- Pu₃TlK₄Se₈ [R3̄m]: r2SCAN+rVV10 V/N 29.9 Å³/atom